First-principles data

A surface O atom (bonded to H and Ga, and to Hf of the adsorbate; 0.9 Å below the adsorbate-free surface's top heavy atom) beside intact adsorbed Hf(NMe2)4 on amorphous InGaZnO4 with 6.9 OH per nm² (coverage 0.86 per nm²) was studied in HSE06 ΔSCF on r2SCAN+rVV10 geometries (remark: its lab check passed, but had no case like this; one small patch, and a learned potential made the glass; the surface is metastable, as it has a lower form), where its O 1s core-electron binding energy (CEBE) from the adsorbate-free substrate's vacuum level on a scale anchored to one measured line equals 536.34 eV and its O 1s core-level shift with respect to the substrate line equals 1.80 eV.

In-substituted wurtzite AlN (8.33% cation-site substitution) ((0001) film, 0% biaxial strain, one Al44In4N48 SQS) was studied in r2SCAN+rVV10 (remark: not checked against measurements), where its a equals 3.138 Å and its c-axis lattice constant equals 5.036 Å.

Within RPBE, Si2H6 adsorbed on bare Rh(111) (coverage 1.01 per nm², reacted: split into Si2H2 (on Rh) and 4 × H (on Rh), 4 Si-H bonds opened) (remark: the same calculation in r2SCAN+rVV10 missed its lab check) is found to have a reactive adsorption energy relative to the gas-phase molecule (negative = exothermic) of -4.63 eV.

Within PBEsol on HSE06 geometries, a Ge substitutional on Ti in anatase (O2Ti) (charge +1, spin 1/2, about Cs symmetry, nucleus: Ti with 6 O at 1.87 to 2.30 Å, 2.3 Å from the atom with the most spin) is found to have an isotropic part of the ⁴⁷Ti hyperfine tensor of 1.34 MHz, a ⁴⁷Ti anisotropic hyperfine coupling b (A∥ = a + 2b) of 0.06 MHz, a C_Q(⁴⁷Ti) of 20.7 MHz and a Voronoi spin population of the atom of -0.009 electrons.

Within transition-state theory on HSE06-D3(BJ)//r2SCAN+rVV10, the ligand transfer F* + Al(CH3)3 → CH3* + AlF(CH3)2, which hands CH3 to a top Hf atom (originally bonded to 5 F and 3 O) on fluorinated m-HfO2(-111) with 18.3 F/nm² (A = 1.31 nm² per surface cell) (remark: r2SCAN+rVV10 missed its lab check on barriers; a higher saddle may lie on the way; the products lie above the transition state; the starting site has a lower form; the surface is metastable, as it has a lower form) is found to have a lg(r/s⁻¹) per free surface site at 150 °C, starting from the gas at a pressure of 1 Torr of 4.1, a lg(r/s⁻¹) per free surface site at 250 °C, starting from the gas at a pressure of 1 Torr of 3.2, a lg(r/s⁻¹) per free surface site at 350 °C, starting from the gas at a pressure of 1 Torr of 2.6, a log10 of the rate constant (s⁻¹) from the adsorbed state at 150 °C of 7.0, a log10 of the rate constant (s⁻¹) from the adsorbed state at 250 °C of 7.9 and a log10 of the rate constant (s⁻¹) from the adsorbed state at 350 °C of 8.5.

PH* → H* + P* on Al/Rh-terminated RhAl(110) was studied in harmonic transition-state theory on r2SCAN+rVV10//rev-vdW-DF2 (remark: the same calculation in rev-vdW-DF2 missed its lab check on barriers), where its decadic logarithm of the forward rate coefficient in s⁻¹ at 200 °C equals 11.0, its decadic logarithm of the forward rate coefficient in s⁻¹ at 300 °C equals 11.4, its decadic logarithm of the forward rate coefficient in s⁻¹ at 400 °C equals 11.7 and its base-10 logarithm of the per-site reverse rate constant in s⁻¹ at 300 °C and unit coverages equals 8.3.

the reaction Mo((CH3)3CNH)(NH3)* → Mo((CH3)3CNH)(NH2)* + H* on Mo/N-terminated β-Mo2N(001) was studied in harmonic transition-state theory on r2SCAN+rVV10//rev-vdW-DF2 (remark: the same calculation in rev-vdW-DF2 missed its lab check on barriers; the program warned about an electronic state), where its decadic logarithm of the forward rate coefficient in s⁻¹ at 200 °C equals 7.7, its decadic logarithm of the forward rate coefficient in s⁻¹ at 300 °C equals 8.5, its decadic logarithm of the forward rate coefficient in s⁻¹ at 400 °C equals 9.1 and its base-10 logarithm of the per-site reverse rate constant in s⁻¹ at 300 °C and unit coverages equals -2.7.

SiCl3/Mo3Si(110) (Si-terminated) was studied in optB88-vdW//rev-vdW-DF2 (remark: the same calculation in rev-vdW-DF2 missed its lab check), where its energy of formation from HCl(g), SiH4(g) and H2(g) equals -3.83 eV.

Ti(NMe2)4 adsorbed on Si(111), with one CH3 on each top Si atom (molecularly adsorbed at 0.87 per nm²) was studied in RPBE-D3//r2SCAN+rVV10 (remark: not checked against measurements), where its ΔE_ads (negative means binding) equals -0.52 eV.

gaseous RuOBr2 (name: dibromooxoruthenium) was studied in ωB97M-V//ωB97X-D3(BJ) (remark: a ground state's spin is unsure), where its bromine 4p content of the orbital vacated by vertical electron removal equals 51 %, its ruthenium 4d content of the orbital vacated by vertical electron removal equals 49 % and its RMS radius of the vertically ionized orbital equals 1.9 Å.

Interstitial K in wurtzite AlN (space group P63mc) (in the lowest form on its migration path) was studied in hybrid DFT (HSE06) (remark: depends on the cell's size; a rival form or path lies close; not checked against measurements), where its algebraically smallest eigenvalue of P_ij, the elastic dipole tensor, in the +1 charge state with E_F at the valence-band edge (positive if the crystal expands) equals 13.6 eV, its second-largest principal value of the elastic dipole tensor P_ij at q = +1 with the Fermi level at the valence band edge (positive sign for expansion) equals 13.6 eV and its highest principal component of the elastic dipole tensor, P_max (charge state +1, Fermi level at the valence band maximum, positive for expansion of the host) equals 44.7 eV.

Within ωB97X-D3(BJ), gaseous IrOF⁻ (doublet, anion of: fluorooxoiridium) is found to have a Hirshfeld charge of the iridium atom of -0.25 e, a Hirshfeld charge of the oxygen atom of -0.40 e, a Hirshfeld charge of the fluorine atom of -0.35 e, a Hirshfeld spin density on Ir of 0.69, a Hirshfeld spin density on O of 0.24 and a Hirshfeld spin density on F of 0.06.

Within PBEsol in Quantum ESPRESSO on r2SCAN+rVV10 geometries, free-standing rs-MgO(100) (bulk space group Fm-3m, thickness of 4 cation layers) (nothing adsorbed on either face) (remark: not checked against measurements) is found to have an E_surf (mean of both faces) of 0.98 J/m2.

D023 Al3Zr (space group I4/mmm) (D023 structure) was studied in RPBE, where its lattice constant a equals 4.0425 Å and its c lattice constant equals 17.4326 Å. Measurements on Al3Zr (I4/mmm) find a = 4.011, c = 17.32 Å (ZrAl3 type (DO23)).

The reaction C2H2(g) → C2H2* (addition to dangling bonds; one C atom bonds to each site) at an atom of a step's edge and the lower terrace's nearest (bare Si and bare C) on H-precovered 4H-SiC(000-1) surface with bilayer steps, bare only where the reaction needs open sites (lateral cell area of 2.62 nm²) was studied in rev-vdW-DF2//r2SCAN+rVV10 (remark: not checked against measurements), where its ΔE_rxn from the separated reactants to the product equals -4.70 eV.

Within DFT-PBEsol, Ni diffusion in bulk fcc Cu (remark: the same calculation in r2SCAN missed its lab check) is found to have a sum of migration energy and any defect formation energy of 2.38 eV.

wurtzite-structure AlN containing 8.33 at.% zinc and 8.33 at.% silicon relative to total cations (fully relaxed, one Al40Zn4Si4N48 SQS, uniform switching through the layered hexagonal (P6_3/mmc) structure) was studied in HSE06 on r2SCAN+rVV10 geometries (remark: not checked against measurements), where its polarization reversal barrier equals 254.9 meV per formula unit.

Within HISS, a dangling bond on nitrogen bridging two silicon atoms, with fluorine introduced, near the interface of a Si4O5N2 film on (001)-oriented Si (4.5 Å into the a-Si4O5N2 from interface 2) (remark: one site in one model; the site was built around H, so may be tight; a lower structure may be missing; not checked against measurements) is found to have a passivation reaction energy ΔE_r (products minus reactants, F2 molecules as the atom reservoir, E_F at mid-gap of Si) of -1.36 eV and a passivation energy with HF, releasing 1/2 H2 (negative if exothermic, Fermi level at Si midgap) of 1.68 eV.

An O atom (bonded to 2 In and 2 Zn; 3.53 Å from the defect) at an O vacancy (charge +2; the missing O was bonded to 2 In and 2 Zn; nearest metals Zn at 2.2 Å, Zn at 2.4 Å, In at 2.5 Å, In at 2.7 Å and Ga at 2.9 Å) in amorphous phase of In-Ga-Zn-O with 2:1:1 cation stoichiometry was studied in DFT (r2SCAN) (remark: not checked against measurements; a learned potential made the glass; includes a lasting rearrangement of the glass; without the cell's charged background, about 0.2 eV higher per unit of positive charge; with the core hole its sign may differ), where its initial-state O 1s core-level binding energy shift relative to the O average in the defect-free film equals -0.12 eV and its O 1s BE shift (initial state only, same atom, defective minus pristine) equals 0.12 eV.

the SiBr2⁻ + Br dissociation channel of electron attachment to an isolated SiBr3 molecule was studied in PBE0-D3(BJ)//ωB97X-D3(BJ) (remark: not checked against measurements), where its thermochemical threshold at 0 K equals 0.81 eV.

the first intermediate in the aqueous oxidation of the Si-Si bond of Si(SiH3)(OH)2-SiH3 (a cluster model of silicon) by H2O2 (3 further explicit waters, etchant at 1 mol/L, multistep oxidation; at this point: adduct) was studied in ωB97M-V/SMD//B3LYP-D4, where its Wiberg bond index of the Si–Si bond to the leaving group equals 0.88, its IAO partial charge of the central Si equals 1.10 e and its partial charge on the leaving silicon from intrinsic atomic orbital analysis equals 0.28 e.

the gas-phase protolysis Ir(C2H4)2Cp + CH3OH → Ir(C2H4)2(CH3O) + CpH was studied in ωB97X-D3(BJ), where its entropy of reaction at 298 K and 1 bar equals 21.9 J/(mol K) and its ΔZPE of reaction equals -4.8 kJ/mol.

Within LC-ωPBE-D3(BJ)/SMD//B3LYP-D4 with no outer waters, the aqueous conversion of [Al(C2H5O7P2)(OH)(H2O)3]⁻ (octahedral, singlet, ligand bound by 2 phosphoryl O, protonated at alcohol O and phosphoryl O) to [Al(C2H6O7P2)(OH)2(H2O)2]⁻ (octahedral, singlet, ligand bound by 2 phosphoryl O, protonated at alcohol O and phosphoryl O ×2) (balanced by liquid water; ligand, in any protonation state: 1-hydroxyethane-1,1-diphosphonate) (remark: not checked against measurements) is found to have a standard Gibbs energy change (ΔG°, 25 °C) of 2.4 kJ/mol.

Within DFT (r2SCAN), an O atom (bonded to 1 In, 1 Ga and 1 Zn; 2.72 Å from the defect) at interstitial H (charge -1; as a hydroxyl; nearest metals Ga at 2.3 Å, In at 2.4 Å, In at 2.4 Å, Zn at 2.5 Å and Ga at 2.5 Å) in amorphous In-Ga-Zn oxide (In:Ga:Zn = 2:2:1) (remark: not checked against measurements; a learned potential made the glass; it may ionize in a larger cell; metals trap two of the electrons, and in HSE06 such forms are almost never as stable as charge +1; without the cell's charged background, about 0.2 eV higher per unit of positive charge; with the core hole its sign may differ) is found to have an initial-state O 1s core-level binding energy shift relative to the O average in the defect-free film of -0.24 eV and an O 1s BE shift (initial state only, same atom, defective minus pristine) of -0.03 eV.

AlMe3 adsorbed on amorphous Al2O3 with 7.2 OH per nm² (molecularly adsorbed at 0.90 per nm²) was studied in r2SCAN+rVV10 (remark: one small patch, and a learned potential made the glass; the surface is metastable, as it has a lower form; at best metastable, as a reacted form is lower in r2SCAN+rVV10; a bond of the surface opens), where its surface deformation energy equals 0.26 eV, its energy cost of distorting the adsorbate from its free geometry to its adsorbed geometry equals 0.40 eV, its interaction energy between the distorted adsorbate and distorted surface equals -2.56 eV and its E_ads,nl (nonlocal dispersion part of the adsorption energy) equals -0.33 eV.

A Pt atom (bonded to 1 O at 2.08 Å and 9 Pt at 2.72 to 2.98 Å; in the electrode's outer plane) in a stack of pair of Pt(111) electrodes separated by amorphous Al2O3 was studied in DFT (r2SCAN) (remark: one small model of the interface), where its ground-state Bader charge of Pt equals 0.22 e.

The initial uptake of Mo(CO)6 with no inhibitor on bare Mo(110) versus β-Si3N4(0001) with 6.0 Cl and 6.0 NH per nm² (at 10 Pa precursor) was studied in transition-state theory on optB88-vdW//r2SCAN+rVV10 (no better than guessing on published processes) (remark: r2SCAN+rVV10 missed its lab check on sticking probabilities; first steps on ideal surfaces, not a film's selectivity; this approach missed its lab check on selectivity; uptake on Mo(110) may be too high), where its log10 of the uptake rate on Mo(110) over that on chlorinated Si3N4 (150 °C) equals 16.4, its log10 of the uptake rate on Mo(110) over that on chlorinated Si3N4 (250 °C) equals 13.9 and its log10 of the uptake rate on Mo(110) over that on chlorinated Si3N4 (350 °C) equals 12.2.

HfF4 (space group C2/c) was studied in rev-vdW-DF2 (remark: has imaginary modes), where its nearest-neighbor F-F distance equals 2.381 Å and its shortest F-Hf interatomic distance equals 2.059 Å.

the CH3C(CH3)O adsorbate on Co(0001) was studied in detailed balance with unit sticking on optB88-vdW//rev-vdW-DF2 (remark: the same calculation in rev-vdW-DF2 missed its lab check on binding energies), where its log10(k_des/s⁻¹) at 200 °C equals 8.8, its log10(k_des/s⁻¹) at 300 °C equals 10.5 and its log10(k_des/s⁻¹) at 400 °C equals 11.6.

Within LAK on r2SCAN geometries, an O atom (bonded to 4 In at 2.13 to 2.29 Å) in amorphous phase of In-Ga-Zn-O with 3:2:1 cation stoichiometry (non-defective cell, melt-quench realization 2) (remark: such values missed their lab check; a learned potential made the glass) is found to have a ¹⁷O NMR quadrupolar coupling parameter C_Q of 2.84 MHz.

Within r2SCAN+rVV10 on rescaled rev-vdW-DF2 geometries, Al in place of one Nb atom 4.1 Å below the Si-terminated NbSi2(10-12) surface (remark: the same calculation in rev-vdW-DF2 missed its lab check on pure metals) is found to have a substitution energy E_sub (Al on the Nb site, elemental solid reference states) of 3.30 eV.

Within DFT (r2SCAN), a Ga atom (with a share of the trapped electrons; neighbours O at 1.86, 1.90 and 1.94 Å; nearest metal In at 2.76 Å; 3.07 Å from the defect) at interstitial H (charge -1; as a hydroxyl; nearest metals Zn at 2.7 Å, Ga at 2.7 Å, Zn at 2.7 Å, In at 2.8 Å and In at 3.0 Å) in amorphous phase of In-Ga-Zn-O with 4:2:3 cation stoichiometry (remark: such values missed their lab check; a learned potential made the glass; metals trap two of the electrons, and in HSE06 such forms are almost never as stable as charge +1; includes a lasting rearrangement of the glass) is found to have a ⁷¹Ga C_Q of 16.8 MHz and a η_Q of 0.65.